Simulation summary

## loss of one H atom from adsorbed CH₃N to the Ir(111) surface, leaving CH₂N* and H*
RPBE//rev-vdW-DF2 results
reaction barrier measured from the adsorbed reactant: 1.18 eV

## CoCl* → Co* + Cl* on Si-terminated CoSi₂(111)
RPBE//rev-vdW-DF2 results
reaction barrier measured from the adsorbed reactant: 0.52 eV

## reaction AlH(Cp)* → Al(Cp)* + H* on Al-terminated θ-CuAl2(001)
rev-vdW-DF2 results
remark: this method missed its lab check
reaction barrier measured from the adsorbed reactant: 0.28 eV

## elementary step N₂H₄(ad) → NH₂NH(ad) + H(ad) on acac-modified Rh(111) (ligand density 1.3 nm⁻²), 1.57 nm² cell, acac: acetylacetonate
optB88-vdW//rev-vdW-DF2 results
remark: the same calculation in rev-vdW-DF2 missed its lab check on clean surfaces' barriers
reaction barrier measured from the adsorbed reactant: 0.98 eV
reverse Ea relative to isolated adsorbed products: 1.14 eV

## Al(C₂H₅)Cl* dissociation to AlCl* + C₂H₅* on RuAl(100)-Al
RPBE//rev-vdW-DF2 results
reaction barrier measured from the adsorbed reactant: 0.78 eV

## the reaction SiCl3CH3* → SiCl2CH3* + Cl* on Si-terminated IrSi(011) (axes b < a < c)
optB88-vdW//rev-vdW-DF2 results
remark: the same calculation in rev-vdW-DF2 missed its lab check; further bonds break past the saddle
reaction barrier measured from the adsorbed reactant: 0.94 eV
apparent activation barrier, referenced to the gas-phase reactant: 0.36 eV

## CH₂CCHC(CH₂)O* → CH₂CCHCCH₂* + O* step on the Si-terminated PtSi(011) slab (axes b < a < c)
rev-vdW-DF2 results
remark: this method missed its lab check
reaction barrier measured from the adsorbed reactant: 1.68 eV

## elementary step CH₃CCHC(CH₃)O* → CH₃CCHCCH₃* + O* at the Al/Ni-terminated (110) surface of NiAl
RPBE//rev-vdW-DF2 results
reaction barrier measured from the adsorbed reactant: 0.41 eV

## reaction MoO2(acac)2* → MoO2(CH3C(O)CHC(CH2)O)(acac)* + H* on Mo(321), acac: acetylacetonate
rev-vdW-DF2 results
remark: this method missed its lab check
reaction barrier measured from the adsorbed reactant: 0.14 eV
apparent activation barrier, referenced to the gas-phase reactant: -6.58 eV

## the reaction Ti(CH3NCH2)(N(CH3)2)Cl2* → Ti(N(CH3)2)Cl2* + CH3NCH2* on Si/Ti-terminated C54-TiSi2(131) (axes a < b < c)
optB88-vdW//rev-vdW-DF2 results
remark: the same calculation in rev-vdW-DF2 missed its lab check
reaction barrier measured from the adsorbed reactant: 0.25 eV

## the reaction CH3CCH* → CH3CC* + H* on Al-terminated Al3Ti(110)
r2SCAN+rVV10//rev-vdW-DF2 results
remark: the same calculation in rev-vdW-DF2 missed its lab check
reaction barrier measured from the adsorbed reactant: 0.96 eV
apparent activation barrier, referenced to the gas-phase reactant: -1.21 eV

## decomposition of surface-bound SiCl₃N(CH₃)₂ to surface-bound N(CH₃)₂ and SiCl₃ on silicon-terminated tetragonal WSi₂(112)
RPBE//rev-vdW-DF2 results
remark: only an estimate, as no saddle converged; the reactant is unbound in this method, so this means little
reaction barrier measured from the adsorbed reactant: 1.27 eV

## dissociation of adsorbed cyclo[C(O)CHCHCHCHCHCHCH] into cyclo[C(O)CCHCHCHCHCHCH]* and H* on Cu(111)
RPBE//rev-vdW-DF2 results
reaction barrier measured from the adsorbed reactant: 1.30 eV

## reaction (Cp)* → cyclo[CCHCHCHCH]* + H* on Ni/Si-terminated NiSi(111) precovered with 13.0 Si per nm², in-plane cell area 1.16 nm²
r2SCAN+rVV10//rev-vdW-DF2 results
remark: the same calculation in rev-vdW-DF2 missed its lab check on clean surfaces' barriers
reaction barrier measured from the adsorbed reactant: 1.61 eV
reverse Ea relative to isolated adsorbed products: 1.60 eV
TS energy shift, covered minus clean surface, gas-referenced: 1.07 eV

## BCl_ads → B_ads + Cl_ads on the (0001) surface of cobalt
rev-vdW-DF2 results
remark: this method missed its lab check
reaction barrier measured from the adsorbed reactant: 0.96 eV

## surface reaction RhH(PF₃)₂* → Rh(PF₃)₂* + H* on the Si-terminated MnP-type RhSi(011) surface (axes b < a < c)
r2SCAN+rVV10//rev-vdW-DF2 results
remark: the same calculation in rev-vdW-DF2 missed its lab check
reaction barrier measured from the adsorbed reactant: 0.47 eV

## reaction OSiO(a) → SiO(a) + O(a) on Al-terminated γ-TiAl(110)
r2SCAN+rVV10//rev-vdW-DF2 results
remark: the same calculation in rev-vdW-DF2 missed its lab check; the slab's lower magnetic state isn't used
reaction barrier measured from the adsorbed reactant: 0.36 eV

## reaction CH4* → CH3* + H* on Si-terminated ZrSi2(021) (axes c < a < b)
optB88-vdW//rev-vdW-DF2 results
remark: the same calculation in rev-vdW-DF2 missed its lab check
reaction barrier measured from the adsorbed reactant: 1.27 eV
apparent activation barrier, referenced to the gas-phase reactant: 1.11 eV

## elementary step CH₃CH₂CH₂* → CH₃CHCH₂* + H* at the Al/Sc-terminated (111) surface of Al₃Sc
optB88-vdW//rev-vdW-DF2 results
remark: the same calculation in rev-vdW-DF2 missed its lab check
reaction barrier measured from the adsorbed reactant: 0.74 eV

## loss of one H atom from adsorbed CHNH₂ to the Ru(0001) surface, leaving CNH₂* and H*
rev-vdW-DF2 results
remark: this method missed its lab check
reaction barrier measured from the adsorbed reactant: 0.12 eV

## decomposition of surface-bound SiHN(CH₃)₂ to surface-bound N(CH₃)₂ and SiH on silicon-terminated tetragonal MoSi₂(112)
RPBE//rev-vdW-DF2 results
remark: the surface itself rearranges; the top lies below the separated reactants or products
reaction barrier measured from the adsorbed reactant: -0.01 eV

## reaction AlH2(Cp)* → AlH2* + (Cp)* on Al/Co-terminated CoAl(110)
optB88-vdW//rev-vdW-DF2 results
remark: the same calculation in rev-vdW-DF2 missed its lab check; the program warned about an electronic state
reaction barrier measured from the adsorbed reactant: 0.62 eV
apparent activation barrier, referenced to the gas-phase reactant: -2.96 eV

## reaction Ru(CO)* → Ru* + CO* on Ru/Si-terminated CsCl-type RuSi(110)
rev-vdW-DF2 results
remark: this method missed its lab check
reaction barrier measured from the adsorbed reactant: 0.47 eV

## the reaction CO* → C* + O* on Al-terminated Al3Ta(110)
RPBE//rev-vdW-DF2 results
reaction barrier measured from the adsorbed reactant: 1.10 eV
apparent activation barrier, referenced to the gas-phase reactant: 0.59 eV

## H transfer to the surface, AlH₂(N(CH₃)₃)* → AlH(N(CH₃)₃)* + H*, on Ni(111)
optB88-vdW//rev-vdW-DF2 results
remark: the same calculation in rev-vdW-DF2 missed its lab check
reaction barrier measured from the adsorbed reactant: 0.04 eV

## SiBr₂I₂* → SiBrI₂* + Br* on the Si-terminated TaSi₂(10-12) surface
rev-vdW-DF2 results
remark: this method missed its lab check; the path may rise further; only an estimate, as no saddle converged; further bonds break past the saddle
reaction barrier measured from the adsorbed reactant: 0.23 eV
apparent activation barrier, referenced to the gas-phase reactant: -0.44 eV

## chlorine transfer from adsorbed SiCl₂OCH(CH₂N(CH₃)₂)(CH₃) to the Si-terminated (111) face of NiSi₂ (forming SiClOCH(CH₂N(CH₃)₂)(CH₃)* + Cl*)
RPBE//rev-vdW-DF2 results
reaction barrier measured from the adsorbed reactant: 0.85 eV

## loss of one H atom from adsorbed BH₂F to the W(110) surface, leaving BHF* and H*
optB88-vdW//rev-vdW-DF2 results
remark: the same calculation in rev-vdW-DF2 missed its lab check
reaction barrier measured from the adsorbed reactant: 0.09 eV
apparent activation barrier, referenced to the gas-phase reactant: -1.97 eV

## elementary step CNH₂* → CNH* + H* at the N/Ti-terminated (100) surface of TiN
optB88-vdW//rev-vdW-DF2 results
remark: the same calculation in rev-vdW-DF2 missed its lab check
reaction barrier measured from the adsorbed reactant: 0.92 eV

## SiI₂OH* dissociation to SiI₂* + OH* on Mo₃Si(110)-Si
optB88-vdW//rev-vdW-DF2 results
remark: the same calculation in rev-vdW-DF2 missed its lab check
reaction barrier measured from the adsorbed reactant: 1.03 eV

## the reaction CH3Cl* → CH3* + Cl* on Al/Rh-terminated RhAl(110)
r2SCAN+rVV10//rev-vdW-DF2 results
remark: the same calculation in rev-vdW-DF2 missed its lab check
reaction barrier measured from the adsorbed reactant: 0.69 eV
apparent activation barrier, referenced to the gas-phase reactant: 0.10 eV